{"formula": "amorphous InGaZnO4 of low density (5.24 g/cm³)", "case": "O atom (bonded to 3 In and 1 Zn at 2.06 to 2.27 Å), defect-free, quenched sample 5", "xc": "LAK on r2SCAN geometries", "remark": "such values missed their lab check; a learned potential made the glass", "¹⁷O C_Q [MHz]": 3.43}